HSE06 gives MgAgInSn (space group P3m1) a density of states within about 0.2 eV of the Fermi level of 0.239 states/eV per atom and a mean Fermi velocity of 10.65 10⁵ m/s. PBEsol predicts that AlZnLa (space group Imma) has a density of states within about 0.2 eV of the Fermi level of 0.586 states/eV per atom, a Drude plasma energy (mean over directions) of 4.681 eV and a resistivity times mean free path, ρλ (mean over directions) of 13.24 10⁻¹⁶ Ω m².